First-principles data

[r2SCAN meta-GGA] NaNpO2(BO3) in P63/mmc: net spin moment = 0.00 μ_B/atom
[r2SCAN+rVV10] RbNi₂As₄ in I4/mmm: density = 5.72 g/cm³, signed distance to the hull of all other phases (positive above) = 118 meV atom⁻¹, cohesive energy per atom = 3.55 eV per atom, electronic density of states at the Fermi level N(EF) = 0.47 per eV per atom
[r2SCAN meta-GGA] Pb₄MnTe₅ in R-3m: largest atomic magnetic moment = 4.55 Bohr magnetons, saturation magnetic polarisation Js = 0.00 T, energy change from FM to the most stable non-FM ordering = -6 meV per magnetic atom
[DFT (PBE)] MoCl3 in Pmmn: enthalpy of formation = -0.95 eV per atom [experiment: MoCl3 (phase not stated): formation enthalpy -92.5 kcal/mol (298 K)]